DFT results

1. Sr₂Y₂AgAuSe₆ in Amm2: PBEsol formation enthalpy -1.51 eV/atom